Calculated properties

[MACE-MPA-0+D3(BJ) (machine-learned potential)] In2Ga2SSe3 [P3m1], -2% biaxial strain in the (0001) plane: energy relative to the unstrained structure = 6.834 meV atom⁻¹, average in-plane normal stress (+ tensile, − compressive) = -2.109 GPa
[DFT (r2SCAN)] lutetium aluminum oxide (LuAlO3) [R32]: calculated band gap = 5.29 eV
[DFT-PBE] molybdenum vanadium nitride (MoVN2) [Pmm2]: formation energy from the elements = -0.75 eV/atom
[DFT-PBEsol] tetragonal BaO2 [I4/mmm], +1.5% uniaxial strain along [110] (remark: doubtful): hole conductivity effective mass (directional harmonic mean) = 3.003 m_e